DFT results

* Q³ α-cristobalite SiO2(101) surface (4.9 SiOH nm⁻²), band of the rock of CH3 bonded to Si (mixed with the antisymmetric Si-C stretch of CH3 bonded to Si; the 2nd highest in wavenumber of 3 such; 2 modes per cell) at the reacting site before the step O-SiMe3* + SiCl4 → O-SiCl3* + SiMe3Cl (earlier: SiMe3(NMe2) binds at O-H and loses NMe2 as HNMe2), slab model with a cell area of 1.6 nm²: rev-vdW-DF2 (remark: such values missed their lab check in r2SCAN+rVV10) mean harmonic wavenumber weighted by IR intensity 748 cm^-1
* pristine Si(001)(2×1), gain peak (mostly the symmetric B-H stretch of BH2 bonded to C and Si) in the infrared difference spectrum (after less before, reacting groups only, field normal to the surface, 20 cm-1 line width) of the step BH3(g) → BH2* + H* (at the two atoms of one dimer (bare Si and bare C)), slab model with a cell area of 2.4 nm²: r2SCAN+rVV10 (remark: the product may have lower forms) harmonic vibrational wavenumber ν̃ 2531 cm^-1
* bare Ru(0001), band of the antisymmetric C-H stretch of CH2 bonded to C and three Ru (one mode per cell) at the reacting site before the step ZnEt* → Zn* + Et* (earlier: ZnEt2 dissociates at its bond to Et), 1.0 nm² cell: rev-vdW-DF2 (remark: such values missed their lab check in r2SCAN+rVV10) harmonic vibrational wavenumber ν̃ 2323 cm^-1
* hydroxylated monoclinic HfO2(-111), with 2.3 terminal OH and 2.3 bridging OH per nm², band of the antisymmetric S-O stretch of O bonded to Hf and S (one mode per cell) at the reacting site after the step OH* + MeSO3H → O3SMe* + H2O, 1.3 nm² cell: r2SCAN+rVV10 (remark: such values missed their lab check in r2SCAN+rVV10; the product may have lower forms) harmonic vibrational wavenumber ν̃ 1112 cm^-1, harmonic frequency of the deuterated isotopologue (D replacing H) 1113 cm^-1
* (111) face of germanium with one hydrogen atom chemisorbed on each outermost atom, band of the antisymmetric Si-C stretch of CH3 bonded to Si (mixed with the rock of CH3 bonded to Si; 2 modes per cell) at the reacting site after the step Ge-H* + SiMe3(NMe2) → Ge-SiMe3* + HNMe2, slab model with a cell area of 1.2 nm²: DFT (PBEsol) (remark: the product may have lower forms) mean harmonic wavenumber weighted by IR intensity 669 cm^-1